Computed values

Mo (110), bare, reaction [C4H9S]* + Si(NCO)4 → NCO* + [C4H9S]Si(NCO)3 at a full inhibitor layer of butanethiol (bound by BuSH → C4H9S* + ½ H2; 5.9 per nm²), in-plane cell area 1.54 nm², pressure of the gas 10 Pa
functional: transition-state theory on optB88-vdW//r²SCAN+rVV10
remark: not checked against measurements; from a constrained structure, not a true saddle; the top may be a constrained point on the way into the layer; with estimated vibrations
log10(k_−1/s⁻¹) for the reverse step at 250 °C: 3.6
log10 of the reactive sticking probability at 250 °C: -30.3

bare Cu(110), reaction C4H9S* → C4H8 + SH* at a full inhibitor layer of butanethiol (bound by BuSH → C4H9S* + ½ H2; 5.6 per nm²), 1.08 nm² cell
functional: transition-state theory on r²SCAN+rVV10
remark: this method missed its lab check on layers' densities and losses; a surface atom is also pulled from its site; other bonds change too; with estimated vibrations
log10(k_−1/s⁻¹) for the reverse step at 250 °C: 7.9
Arrhenius activation energy for desorption of the gaseous product at 250 °C: 0.55 eV
log10 of the frequency factor for desorption of the gaseous product in s⁻¹ at 250 °C: 17.1
base-10 logarithm of the product desorption rate constant in s⁻¹ at 250 °C: 11.8

wurtzite CoO(0001) with 5.7 bridging OH per nm² (a model of cobalt's native oxide), reaction C6H11O* + H2O → C6H12O + OH* at a full inhibitor layer of 3-hexyne (bound by hexyne + H* → C6H11*; 2.8 per nm²), 1.40 nm² cell, gas at 10 Pa
functional: transition-state theory on r²SCAN+rVV10
remark: this method missed its lab check on layers' densities and losses; a higher saddle may lie on the way; the top comes before the co-reactant splits
log10(k_−1/s⁻¹) for the reverse step at 250 °C: 9.8
log10 of the reactive sticking probability at 250 °C: -8.0

bare Pt(111), reaction Hf(NMe2)4 → C8H23HfN4* + H* (by C-H scission; Hf(NMe2)4 = tetrakis(dimethylamido)hafnium) at a full inhibitor layer of acetic acid (bound by AcOH → C2H3O2* + ½ H2; 7.2 per nm²), 1.67 nm² cell, gas at 10 Pa
functional: transition-state theory on r²SCAN+rVV10
remark: not checked against measurements; a product has no bond to the surface, and might desorb; an inhibitor lifts off the surface, over an unknown barrier; an unconfirmed saddle; includes a rearrangement of the surface; the inhibitors move aside, over an unknown barrier; with estimated vibrations
log10(k_−1/s⁻¹) for the reverse step at 250 °C: 0.2

W (110), bare, reaction MoF6 → MoF5* + F* at a full inhibitor layer of ethanol (bound by EtOH → C2H5O* + ½ H2; 6.7 per nm²), in-plane cell area 1.48 nm², pressure of the gas 10 Pa
functional: transition-state theory on rev-vdW-DF2//r²SCAN+rVV10
remark: not checked against measurements; from a constrained structure, not a true saddle; the rate leaves out the wait in a deeper state, so may be far too fast; the top may be a constrained point on the way into the layer; with estimated vibrations
log10(k_−1/s⁻¹) for the reverse step at 400 °C: 2.3
log10 of the reactive sticking probability at 400 °C: -2.4

pristine C54-TiSi2(001), reaction Hf(NMe2)4 → C8H23HfN4* + H* (by C-H scission; Hf(NMe2)4 = tetrakis(dimethylamido)hafnium) at a full inhibitor layer of butanal (bound by butanal → C4H7O* + H*; 3.8 per nm²), less one molecule per cell,, in-plane cell area 1.57 nm², pressure of the gas 10 Pa
functional: transition-state theory on optB88-vdW//r²SCAN+rVV10
remark: not checked against measurements; a product has no bond to the surface, and might desorb; the inhibitors move aside, over an unknown barrier; the slab has a lower form; with estimated vibrations
log10(k_−1/s⁻¹) for the reverse step at 250 °C: 12.4

Ru (10-10), bare, reaction MoO2Cl2 → MoOCl2* + O* at a full inhibitor layer of aniline (bound by aniline → C6H6N* + ½ H2; 3.3 per nm²), in-plane cell area 0.92 nm², pressure of the gas 10 Pa
functional: transition-state theory on rev-vdW-DF2//r²SCAN+rVV10
remark: not checked against measurements; an unconfirmed saddle; its electronic state is in doubt; r2SCAN+rVV10's magnetism here may be an artefact; the inhibitors move aside, over an unknown barrier; with estimated vibrations
log10(k_−1/s⁻¹) for the reverse step at 400 °C: 12.6
log10 of the forward rate per site in s⁻¹ at 400 °C, ignoring the reverse reaction: 4.2

amorphous Si3N4 film surface with NH2 and NH site densities of 4.3 and 4.3 nm⁻², respectively, reaction CCTBA → Co2(CO)5(C6H10)* + CO (CCTBA = dicobalt hexacarbonyl tert-butylacetylene), in-plane cell area 1.16 nm², pressure of the gas 10 Pa
functional: transition-state theory on optB88-vdW//r²SCAN+rVV10
remark: r2SCAN+rVV10 missed its lab check on sticking probabilities; a lower, reacted state exists; its edge-sharing tetrahedra may be unusually reactive; one patch of a glass that a learned potential made; the reference surface relaxed to a lower form; the slab has a lower form
log10(k_−1/s⁻¹) for the reverse step at 250 °C: 7.9
log10 of the reactive sticking probability at 250 °C: -6.2

a-Al2O3 (7.2 OH/nm²), reaction O-H* + Ru(C6H6)(chd) → O-Ru(C6H6)(chd·H)* (Ru(C6H6)(chd) = (benzene)(1,3-cyclohexadiene)ruthenium), in-plane cell area 1.11 nm², pressure of the gas 10 Pa
functional: transition-state theory on ωB97M-V//r²SCAN+rVV10
remark: r2SCAN+rVV10 missed its lab check on sticking probabilities; a lower path may exist; one patch of a glass that a learned potential made; other bonds change too; the slab has a lower form
log10(k_−1/s⁻¹) for the reverse step at 250 °C: 3.7

θ-TaN(0001), with a full layer of NH in the places of the next N, reaction N-H* + MoF6 → N-MoF5* + HF, in-plane cell area 0.89 nm², pressure of the gas 10 Pa
functional: transition-state theory on r²SCAN+rVV10
remark: this method missed its lab check on sticking probabilities; its electronic state is in doubt
log10(k_−1/s⁻¹) for the reverse step at 250 °C: 1.8
log10 of the reactive sticking probability at 250 °C: -2.4

bare (100) face of TiN, reaction MoO2Br2 → MoO2Br* + Br* at a full inhibitor layer of acetylacetone (enol) (bound by Hacac → C5H7O2* + ½ H2; 3.4 per nm²), less one molecule per cell,, in-plane cell area 1.78 nm², pressure of the gas 10 Pa
functional: transition-state theory on optB88-vdW//r²SCAN+rVV10
remark: not checked against measurements; from a constrained structure, not a true saddle; the top may be a constrained point on the way into the layer; with estimated vibrations
log10(k_−1/s⁻¹) for the reverse step at 400 °C: -12.4
log10 of the reactive sticking probability at 400 °C: -0.2

amorphous Si2N2O surface model with NH2, OH and NH groups at respective areal densities of 1.7, 3.4 and 3.4 nm⁻², reaction N-H* + MoCl5 → N-MoCl4* + HCl, in-plane cell area 1.18 nm², pressure of the gas 10 Pa
functional: transition-state theory on HSE06-D3(BJ)//r²SCAN+rVV10
remark: r2SCAN+rVV10 missed its lab check on sticking probabilities; its edge-sharing tetrahedra may be unusually reactive; one patch of a glass that a learned potential made; the adsorbed by-product has given its proton to another atom; the slab has a lower form; with estimated vibrations
log10(k_−1/s⁻¹) for the reverse step at 250 °C: 1.0

hydroxylated hexagonal La2O3(0001), with 10.0 OH per nm², reaction O-H* + Ru(EtCp)2 → O-Ru(EtCp)* + EtCpH (Ru(EtCp)2 = bis(ethylcyclopentadienyl)ruthenium) at a full inhibitor layer of aniline (bound by aniline + OH* → C6H6N* + H2O; 3.3 per nm²), less one molecule per cell,, 1.20 nm² cell, gas at 10 Pa
functional: transition-state theory on ωB97M-V//r²SCAN+rVV10
remark: not checked against measurements; other bonds change too; the slab has a lower form; the surface has many forms, and lower ones may exist; with estimated vibrations
log10(k_−1/s⁻¹) for the reverse step at 250 °C: 10.6

aminated monoclinic HfO2(001), with 3.8 bridging NH2 and 3.8 bridging OH per nm², reaction MoF6 → MoF5* + F*, 1.06 nm² cell, gas at 10 Pa
functional: transition-state theory on r²SCAN+rVV10
remark: this method missed its lab check on sticking probabilities; other bonds change too; the slab has a lower form
log10(k_−1/s⁻¹) for the reverse step at 250 °C: 3.4

(2×1)-reconstructed Si(100) with each dimer capped by one NH2 and one H (NH2 groups all on the same side of the row), reaction N-H* + MoOCl4 → N-MoOCl3* + HCl, in-plane cell area 1.18 nm², pressure of the gas 10 Pa
functional: transition-state theory on rev-vdW-DF2//r²SCAN+rVV10
remark: this method missed its lab check on sticking probabilities; the adsorbed by-product has given its proton to another atom; the path was followed in a higher electronic state
log10(k_−1/s⁻¹) for the reverse step at 250 °C: 5.3

methylated amorphous SiO2 (a model of SiOCH), with 2.8 Si-CH3 and 1.4 OH per nm², reaction O-H* + Ru(acac)2(CO)2 → O-Ru(acac)(CO)2* + Hacac (Ru(acac)2(CO)2 = bis(acetylacetonato)dicarbonylruthenium) at a full inhibitor layer of acetic acid (bound by AcOH + OH* → C2H3O2* + H2O; 0.7 per nm²), 1.45 nm² cell, gas at 10 Pa
functional: transition-state theory on HSE06-D3(BJ)//r²SCAN+rVV10
remark: not checked against measurements; from a constrained structure, not a true saddle; one patch of a glass that a learned potential made; the slab may have a lower form; the top may be a constrained point on the way into the layer; with estimated vibrations
log10(k_−1/s⁻¹) for the reverse step at 250 °C: 8.2
log10 of the reactive sticking probability at 250 °C: -17.2